First-principles data

β-Si3N4(0001) with 6.0 NH2 and 6.0 NH per nm², reaction N-W(NtBu)2(NMe2)* + NH3 + NH3 → N-W(NtBu)2(NH2)* + HNMe2 + NH3 (co-reactant's ligand exchange; following N-H* + W(NtBu)2(NMe2)2 → N-W(NtBu)2(NMe2)* + HNMe2; the grafted W is bonded to one NH of the surface), 1.50 nm² cell; r2SCAN+rVV10; zero-point energy correction to the activation barrier from the adsorbed state: -0.12 eV; zero-point energy of the transition state relative to that of the isolated reactants: 0.01 eV; zero-point correction to the co-adsorption energy of both molecules before reaction: 0.13 eV; ΔZPE (separated reactants → separated products): 0.08 eV
OH-terminated α-cristobalite SiO2(101) with 4.9 OH nm⁻² as single silanols, reaction O-H* + SiH3(NsBu2) → O-SiH2(NsBu2)* + H2 (first ligand exchange; NsBu2 = di-sec-butylamido), 1.63 nm² supercell; r2SCAN+rVV10; zero-point energy correction to the activation barrier from the adsorbed state: -0.07 eV; zero-point energy of the transition state relative to that of the isolated reactants: -0.06 eV; vibrational zero-point contribution to the adsorption energy ΔE_ads in the pre-reaction complex: 0.01 eV; ΔZPE (separated reactants → separated products): -0.18 eV